First-principles data

GGA-PBEsol run on Co5Si (Cmmm) finished: DOS within ~0.2 eV of EF = 1.207 states/eV per atom, spin polarization around the Fermi energy = -36.42 %, Voigt–Reuss–Hill shear modulus = 103.4 GPa, VRH Young's modulus = 270.0 GPa, largest local magnetic moment (spin contribution) = 1.295 Bohr magnetons, ν (Hill average) = 0.306
GGA-PBEsol run on tetragonal TiWCu (I4mm, #107) finished: DOS within ~0.2 eV of EF = 0.927 states/eV per atom, average vF = 3.037 10⁵ m/s, directionally averaged bare plasma frequency = 4.467 eV, free-carrier plasma energy in the ab plane = 4.649 eV, intraband plasma frequency ωp (E ∥ c) = 4.079 eV, ρ × λ (directional average) = 9.414 10⁻¹⁶ Ω m²